Task: estimate the DD-RSH-CAM with spin-orbit coupling result for monoclinic AgO8V3 (space group P2_1/m, No. 11).
Answer: calculated DD-RSH-CAM direct–fundamental gap difference Eg,dir − Eg 0.06 eV

Task: estimate the Eliashberg theory (on r2SCAN's linear response, with PBEsol's spin-orbit correction) result for rhombohedral P3Sn4 (space group R-3m, No. 166).
Answer: electron–phonon coupling constant times mean square phonon energy (r2SCAN, including any spin–orbit correction) 190 meV² and r2SCAN logarithmically averaged phonon energy ħω_log, with the spin-orbit coupling correction if any 15.6 meV

Task: estimate the r²SCAN result for orthorhombic CdMg2S3 (space group Fdd2, No. 43).
Answer: largest squared coupling factor of the longitudinal thickness mode 1.9 %, maximum longitudinal piezoelectric coefficient d33 5.9 pC/N, piezoelectric coefficient e33 along the direction of its maximum 0.35 C/m², max. clamped-film piezoelectric constant e31,f 0.32 C/m², maximum piezoelectric voltage constant g33 90.3 mV m/N and maximum energy harvesting figure of merit e31,f²/ε 1.6 GPa

Task: estimate the BSE on r2SCAN result for β-NOTa (space group P2_1/c, No. 14).
Answer: linear dichroism in N K-edge XAS 1.31 Mb and redshift of the first nitrogen K-edge peak from the conduction band onset by the Bethe-Salpeter equation -1.0 eV

Task: estimate the Boltzmann equation in r2SCAN+U result for trigonal AsNiO3 (space group P-31m, No. 162) (temperature: 300).
Answer: mean relative phonon linewidth at 300 K (BTE, r2SCAN+U) 1.36 % and relative contribution of phonon coherences to the lattice thermal conductivity at 300 K (BTE, r2SCAN+U) 1.26 %

Q: What does r2SCAN with the coupling to phonons give for SrLaSi4 (space group I-4m2)?
A: The γ (r2SCAN, with SOC correction if any) is 6.07 mJ/(mol K²).

Q: What does r2SCAN+rVV10 give for hexagonal NaPt2Se3 (space group P6_3mc, No. 186)?
A: The density is 8.10 g/cm^3, the E_hull (compound itself excluded from the hull) is -14 meV/atom and the cohesive energy is 4.20 eV atom⁻¹.

Q: What does r²SCAN give for rhombohedral O7W2Y2 (space group R3m, No. 160)?
A: The mean atomic volume is 12 A^3/atom.

Task: estimate the strained cells' levels (r2SCAN, without spin-orbit coupling) result for monoclinic Ca2O8W3 (space group Cm, No. 8).
Answer: electron deformation potential 0.8 eV

Task: estimate the r2SCAN+D4 result for rhombohedral Sb8Te3 (space group R-3m, No. 166).
Answer: total magnetic moment per atom 0.0 μB/atom

Task: estimate the r²SCAN result for Ni2Ge (space group Pnma).
Answer: current spin polarization P (majority minus minority) 0.00 %, minimum directional plasma frequency 3.96 eV, maximum plasma frequency over all directions 4.28 eV, ρλ figure of merit 12.2 10⁻¹⁶ Ω m², (ρλ)_min (best transport axis) 11.2 10⁻¹⁶ Ω m² and ρ0λ along the worst transport axis 13.9 10⁻¹⁶ Ω m²

Q: What does HSE give for RaS (space group Fm-3m)?
A: The calculated band-gap energy is 3.3 eV.